Calculated properties

compound	symmetry	system	method	result
VNiSi	F-43m	-	DFT (PBEsol)	density of states within about 0.2 eV of the Fermi level 1.322 states/eV per atom; mean Fermi velocity 1.451 10⁵ m/s; spin polarisation near the Fermi level 77.58 %; shear modulus (Hill average) 79.83 GPa; Young's modulus (Hill average) 209.2 GPa; elastic constant C11 269.2 GPa
Ga3SbN4	P-43m	on the lattice of Ga3AlN4	DFT (LDA)	density of states within about 0.2 eV of the Fermi level 0.353 states/eV per atom